4H-SiC [P63mc], Er substituting for C, 2a site, CN = 4 (Si), d_avg = 1.89 Å
functional: r2SCAN with HSE06 band edges
remark: the host's gap may be too narrow; this method missed its lab check; 4f levels left out
(2+/+) charge transition level above the VBM: 2.09 eV
(2+/+) charge transition level below the CBM: 1.05 eV
(+/-) charge transition level above the VBM: 2.61 eV
(+/-) charge transition level below the CBM: 0.53 eV